Compound; Space group; Case; Functional; Computed minimum direct band gap [eV]; measured
trigonal Ge2SbGaS5; P3m1; -; DFT-LDA; 0.503; -
monoclinic calcium cadmium bromide CaCdBr4; C2/m; -; DFT-LDA; 2.779; -
monoclinic indium copper oxide InCu7O4; P2/m; +3% equibiaxial strain in (100); PBE0; 2.165; -
SrPbTi2O6; P4/mmm; +2.4% biaxial strain in the (001) plane; GGA-PBE; 1.917; -
tetragonal ordered PbHf0.5Zr0.5O3; P4mm; -; mBJ; 3.669; -
24R-SiC; -; shear strain of +1.2% between the [0001] and [1-100] directions; DFT-LDA; 2.740; unstrained SiC (cubic, F-43m): smallest direct gap 6.0 eV (300 K)
cubic tin lead sulfide SnPb3S4; Pm-3m; same cell size and shape as SnPb3Se4; HSE; 0.302; -
orthorhombic potassium bismuth zirconium oxide KBiZr2O6; Pmm2; pressure: 7.5 GPa; HSE06@PBE; 5.332; -